Simulation summary

SiH3CH3 adsorbed on Si-terminated IrSi(011) (axes b < a < c) precovered with 2.5 CH2CHCH2 per nm², 1.57 nm² cell by rev-vdW-DF2 (remark: this method missed its lab check on clean surfaces; it may split as it lands) => change in adsorption energy from the clean surface (positive if weaker) 0.08 eV
CH2 adsorbed on Mo(110) precovered with 1.1 PhMe per nm², 1.75 nm² cell by rev-vdW-DF2 (remark: this method missed its lab check on clean surfaces; the clean surface's cell may differ in width) => change in adsorption energy from the clean surface (positive if weaker) -0.01 eV
NH2 adsorbed on the (211) face of iridium already covered with 1.6 cyclopentadienyl ligands per square nanometer, 1.82 nm² cell by rev-vdW-DF2 (remark: this method missed its lab check on clean surfaces; the clean surface's cell may differ in width) => change in adsorption energy from the clean surface (positive if weaker) 0.19 eV
SiH3CH3 adsorbed on the Si-terminated Mo3Si(110) surface pre-covered by 17.7 F nm⁻², 1.35 nm² cell by optB88-vdW//rev-vdW-DF2 (remark: the same calculation in rev-vdW-DF2 missed its lab check on clean surfaces; the surface itself rearranges; it binds differently on the clean surface) => change in adsorption energy from the clean surface (positive if weaker) 0.93 eV
SiH3N(CH3)2 adsorbed on Co/Si-terminated CoSi(100) precovered with 4.3 PF3 per nm², 1.17 nm² cell by rev-vdW-DF2 (remark: this method missed its lab check on clean surfaces; an adsorbed state may be short-lived; it may split as it lands) => change in adsorption energy from the clean surface (positive if weaker) 0.85 eV
AlCl3 adsorbed on Al-terminated θ-CuAl2(001) precovered with 3.8 (Cp) per nm², 1.83 nm² cell by rev-vdW-DF2 (remark: this method missed its lab check on clean surfaces; the surface itself rearranges; the search may have missed a lower arrangement of the layer; the clean surface's cell may differ in width; it binds differently on the clean surface) => change in adsorption energy from the clean surface (positive if weaker) 0.56 eV
SiH2I adsorbed on the Si-terminated NbSi2(10-12) surface pre-covered by 5.2 I nm⁻², 1.53 nm² cell by optB88-vdW//rev-vdW-DF2 (remark: the same calculation in rev-vdW-DF2 missed its lab check on clean surfaces; the surface itself rearranges; an adsorbed state may be short-lived; a bond is so stretched that an adsorbate may be little more than its pieces; the clean surface was searched harder than the layer) => change in adsorption energy from the clean surface (positive if weaker) 0.37 eV
Si2H6 adsorbed on Si-terminated C54-TiSi2(111) precovered with 5.9 I per nm², 1.36 nm² cell by rev-vdW-DF2 (remark: this method missed its lab check on clean surfaces; an adsorbed state may be short-lived; the layer has a lower arrangement that the search missed; it binds differently on the clean surface) => change in adsorption energy from the clean surface (positive if weaker) 0.19 eV
AlH(CH3)2 adsorbed on the Al-terminated Al3Ta(110) surface pre-covered by 5.7 I nm⁻², 1.4 nm² cell by RPBE//rev-vdW-DF2 (remark: the same calculation in rev-vdW-DF2 missed its lab check on clean surfaces; an adsorbed state may be short-lived; it binds differently on the clean surface) => change in adsorption energy from the clean surface (positive if weaker) 0.57 eV
SiH3SiH2 adsorbed on the (10-15) surface of Ru precovered with 2.4 Me-amd per nm², 1.69 nm² cell, Me-amd: N,N'-dimethylacetamidinate by optB88-vdW//rev-vdW-DF2 (remark: the same calculation in rev-vdW-DF2 missed its lab check on clean surfaces; an adsorbate has partly split; an adsorbed state may be short-lived; the clean surface was searched harder than the layer; the clean surface's cell may differ in width) => change in adsorption energy from the clean surface (positive if weaker) 0.33 eV
atomic I adsorbed on Ni/Si-terminated NiSi(111) precovered with 1.9 (EtCp) per nm², 1.54 nm² cell by optB88-vdW//rev-vdW-DF2 (remark: the same calculation in rev-vdW-DF2 missed its lab check on clean surfaces; the clean surface's cell may differ in width) => change in adsorption energy from the clean surface (positive if weaker) -0.13 eV
Si2H6 adsorption on the Ru/Si-terminated CsCl-type RuSi(110) surface bearing 7.2 Cl per nm², 0.97 nm² cell by optB88-vdW//rev-vdW-DF2 (remark: the same calculation in rev-vdW-DF2 missed its lab check on clean surfaces; the surface itself rearranges; the layer rearranges into a higher form than its reference, and a lower one may exist; an adsorbate has partly split; it may split as it lands) => change in adsorption energy from the clean surface (positive if weaker) 0.85 eV
ScCl3/Al3Sc(111) adsorption system (Al/Sc-terminated, 5.2 C2H5/nm² preadsorbed), 1.16 nm² cell by r2SCAN+rVV10//rev-vdW-DF2 (remark: the same calculation in rev-vdW-DF2 missed its lab check on clean surfaces; it binds differently on the clean surface) => change in adsorption energy from the clean surface (positive if weaker) 1.77 eV
Rh(CH2CHCH2)2 adsorbed on the Rh(111) surface precovered with 3.8 × 10^14 N atoms/cm², 1.57 nm² cell by RPBE//rev-vdW-DF2 (remark: the same calculation in rev-vdW-DF2 missed its lab check on clean surfaces; the clean surface was searched harder than the layer; the clean surface's cell may differ in width) => change in adsorption energy from the clean surface (positive if weaker) 0.31 eV
SiH2I2 adsorbed on Si-terminated CoSi2(111) precovered with 5.4 Co per nm², 1.12 nm² cell by RPBE//rev-vdW-DF2 (remark: the same calculation in rev-vdW-DF2 missed its lab check on clean surfaces; an adsorbed state may be short-lived; it may split as it lands; it binds differently on the clean surface) => change in adsorption energy from the clean surface (positive if weaker) -1.86 eV
adsorbed WO2Cl2 on tetragonal WSi2(112) (Si termination, 5.6 I/nm² preadsorbed), 1.24 nm² cell by optB88-vdW//rev-vdW-DF2 (remark: the same calculation in rev-vdW-DF2 missed its lab check on clean surfaces; the surface itself rearranges; the layer rearranges into a lower form than its reference; an adsorbed state may be short-lived; it may split as it lands; may include a further rebuilding of the surface) => change in adsorption energy from the clean surface (positive if weaker) 1.75 eV